DFT (PBEsol) run on CuAlO2 (I-42d, #122), +2.4% (001) biaxial strain, out-of-plane dimension fixed finished: mean nearest-neighbor separation = 1.878 Å, smallest first-neighbour distance of oxygen = 1.791 Å, maximum first-shell bond length around oxygen = 1.791 Å